Simulation summary

Sc₂MgPd₄Zn (space group No. 166) by DFT-r2SCAN -> Sc–Pd nearest-neighbor distance 2.71 angstrom, Pd–Zn nearest-neighbor distance 2.74 angstrom, Mg–Pd nearest-neighbor distance 2.77 angstrom
Na₂Mn(SeO₄)₂·2H₂O (space group No. 14) by r2SCAN+U -> electron DOS mass m_de 0.54 m₀, effective DOS N_c (T = 300 K) 1e+19 cm⁻³, separation between the lowest conduction band and the next one of the same spin 0.58 eV, m_h* (DOS) 16 m₀, valence-band effective DOS at 300 K 1.6e+21 cm⁻³, spacing between the uppermost valence band and the next one of like spin 0.00 eV
Ce₂NpN₄ (space group No. 55) by DFT-r2SCAN -> Ce local moment 0.63 Bohr magnetons, Np local moment 1.55 Bohr magnetons
Mg₁₄NiZn (space group No. 187) by DFT-r2SCAN -> avg. Bader vol. (Mg) 15.3 Å³, avg. Bader vol. (Ni) 51.3 Å³, avg. Bader vol. (Zn) 43.5 Å³
SrPdSn (space group No. 62) by DFT-r2SCAN -> density of states at the Fermi level 0.38 per eV per atom
y-yttrium pyrosilicate by GW (G0W0 from r2SCAN) -> calculated smallest direct band-gap energy E_g,dir 8.29 eV, VBM quasiparticle weight Z 0.79, Z factor at the conduction band edge 0.86, calculated E_g (with SOC) 8.16 eV, calculated minimum direct band gap with spin-orbit coupling 8.29 eV
FeCr₂SeS₃ (space group No. 44) by DFT-r2SCAN -> electron DOS mass m_de 6.4 m₀, effective DOS N_c (T = 300 K) 4e+20 cm⁻³, separation between the lowest conduction band and the next one of the same spin 0.00 eV, separation between E_c↑ and E_c↓ 0.44 eV, valence-band hole effective mass 4.0 m₀, m_h* (DOS) 7.0 m₀
Ti₂Ni₂In (space group No. 127) by DFT-r2SCAN -> volume-normalized absorption cross section of a small nanosphere in water (400–700 nm) 13 μm²/μm³, volume-normalized absorption cross section of a small nanosphere in water (700–1350 nm) 4.2 μm²/μm³
CoCl2·H2O (space group Pna21) by r2SCAN+U+rVV10 -> occupation n_3p per Cl atom 5.6, centre of gravity of the occupied Cl 3p states with respect to the top of the valence band -2.11 eV
Sc₄Rh₇Sn₆ (space group No. 229) by DFT-r2SCAN -> colour parameter L* 79, colour parameter a* -2, b* 5, colour coordinate C* (CIELAB) 6
Cs3TlMg2Br8 (space group P-3m1) by r2SCAN+rVV10 -> Mg–Br nearest-neighbor distance 2.43 angstrom, Tl–Br nearest-neighbor distance 3.14 angstrom, Cs–Br nearest-neighbor distance 3.44 angstrom
GaSnBrCl2 (space group P21/m) by DFT-HSE06 -> calculated band gap 3.5 eV
Ba2PdRuO6 (space group I4/m) by DFT-r2SCAN -> Ru–O nearest-neighbor distance 1.92 angstrom, Pd–O nearest-neighbor distance 2.00 angstrom, Ba–O nearest-neighbor distance 2.76 angstrom
Lu₂Nb₂O₇ (space group No. 227) by DFT-r2SCAN -> colour parameter L* 47, colour parameter a* 6, b* 4, colour coordinate C* (CIELAB) 8
SrN₂I₂ (space group No. 12) by r2SCAN+rVV10 -> hole effective mass along a 1.6 m₀, b-axis hole mass m_h,b 2.2 m₀
Ca₃Mg₂ (space group No. 43) by DFT-r2SCAN -> volume-normalized absorption cross section of a small nanosphere in water (400–700 nm) 55 μm²/μm³, volume-normalized absorption cross section of a small nanosphere in water (700–1350 nm) 3.1 μm²/μm³